Computed values

| Formula | Symmetry | System | measured | Functional | Remark | Result |
|---|---|---|---|---|---|---|
| monoclinic ZrMoSi₄ | P2, no. 3 | +0.8% uniaxial deformation along [001] | - | DFT-PBE | - | atomic volume 15 Å³ per atom |
| tetragonal ordered PbHf₀.₅Ti₀.₅O₃ | I4/m, no. 87 | (001) in-plane biaxial strain of -2.25% | - | DFT-PBE | - | unit cell dimension a 5.585 Å; length of lattice vector c 8.329 Å; ρ_calc 9.418 g cm⁻³; nearest-neighbor distance averaged over all atoms 2.116 Å; distance from titanium to the closest atom in its first coordination shell 1.946 Å; longest Ti–neighbour distance in the first coordination sphere 2.042 Å |
| Hf2Ag | I4/mmm | +3% biaxial strain in the (001) plane, other dimensions held | - | CHGNet 0.3.0 (machine-learned potential) | doubtful: it relaxed to a cell whose proportions differ from the given one's by over 8% | E(ε) − E(0) 24.77 meV atom⁻¹; ⟨σ_∥⟩ (tension positive) 5.862 GPa |
| MoAg | Pm-3m | - | - | r2SCAN+rVV10 | - | formation energy 1.0 eV atom⁻¹ |
| HfTaO4 | P21/c | - | - | MACE-MPA-0 (machine-learned potential) | - | atomic volume 12 Å³ per atom |
| tetragonal Pb₃ZrTi₂O₉ | P4mm, no. 99 | (100) in-plane biaxial strain of +1.2% | - | DFT-PBE | - | E(ε) − E(0) 1.345 meV atom⁻¹; ⟨σ_∥⟩ (tension positive) 1.245 GPa |
| monoclinic Ba₂Bi₂O₅ | P2₁/c, no. 14 | - | - | DFT (r2SCAN) | - | atomic volume 19 Å³ per atom |
| monoclinic Cd₂Ti₂P₃Cl₃ | C2/m, no. 12 | - | - | DFT (LDA) | doubtful: the gap is so narrow that the bands may be inverted | electron band mass 0.91 m_0 |
| Ta2W2MoN5 | C2 | - | - | PET-OMat-S (machine-learned potential) | - | min. optical phonon freq. at Γ (imag. as negative) 142.5 cm^-1 |
| rhombohedral ZrWCB | R3m, no. 160 | strained +2.25% in shear between [0001] and [1-100] | - | DFT-PBE | - | DOS near E_F (about ±0.2 eV) 0.403 states/eV per atom; Fermi velocity averaged over the Fermi surface 4.476 10⁵ m/s; E(ε) − E(0) 3.903 meV atom⁻¹; shear stress 4.599 GPa |
| trigonal ordered In₀.₇₅Al₀.₂₅N | P3m1, no. 156 | - | - | RPBE | - | calculated bandgap 0.3 eV |
| orthorhombic ordered Ba₀.₈Sr₀.₂ZrO₃ | Cmmm, no. 65 | - | - | DFT-PBE | without LO-TO splitting | highest phonon wavenumber at q = 0 (without LO–TO splitting) 755 cm^-1 |
| tetragonal Pb₄C₃Ge | P-4m2, no. 115 | - | - | r2SCAN+D3(BJ) | doubtful | DOS near E_F (about ±0.2 eV) 0.171 states/eV per atom |
| trigonal TaNbVN₃ | P3m1, no. 156 | - | - | DFT-PBE | - | DOS near E_F (about ±0.4 eV) 0.303 states/eV per atom |
| monoclinic Ga₄Al₃As₇ | Cm, no. 8 | (100) in-plane biaxial strain of -1.2% | - | DFT (LDA) | - | longest As–neighbour distance in the first coordination sphere 2.438 Å; out-of-plane strain normal to (100) 0.696 % |
| Sn5C4Ge | R3m | at 10 GPa | - | DFT-PBEsol | - | relative volume variation -8.780 % |
| CsCl-type LiAg | - | +2% uniaxial deformation along [110] | - | DFT-PBEsol | without LO-TO splitting | highest phonon wavenumber at q = 0 (without LO–TO splitting) 347 cm^-1 |
| orthorhombic SnPdS₂ | Imma, no. 74 | - | - | SevenNet-0 (machine-learned potential) | without LO-TO splitting | highest phonon wavenumber at q = 0 (without LO–TO splitting) 332 cm^-1 |
| orthorhombic TiTaWMo | Cmm2, no. 35 | (010) in-plane biaxial strain of -0.8% | - | PET-OMAD-S (machine-learned potential) | - | atomic volume 16 Å³ per atom |
| trigonal ordered SnS₀.₅Se₁.₅ | P-3m1, no. 164 | P-3m1 configuration, 12% heteroatomic pairs | - | PBE+D3(BJ) | - | atomic volume 25 Å³ per atom |
| tetragonal VNbO₄ | I-4m2, no. 119 | spin-polarized, FM | - | MS2 | - | DOS near E_F (about ±0.4 eV) 0.220 states/eV per atom; spin polarization ratio near the Fermi energy 80.62 %; maximum spin magnetic moment on a single atom 1.759 μ_B |
| Bi₅SbSeTe₈ | - | 2D sheet, +1.5% uniaxial strain along the shortest lattice vector | - | DFT-PBEsol | - | lateral strain ε_lat (in-plane) -0.388 % |
| orthorhombic RuCo₇ | Amm2, no. 38 | - | - | DFT-PBE | - | atomic volume 11 Å³ per atom |
| monoclinic hafnium(III) chloride | C2/m, no. 12 | - | HfCl3 (phase not stated): formation enthalpy -195 kcal/mol (298 K) | DFT (LDA) | doubtful: it includes the strain energy of another functional's geometry | formation energy -1.9 eV atom⁻¹ |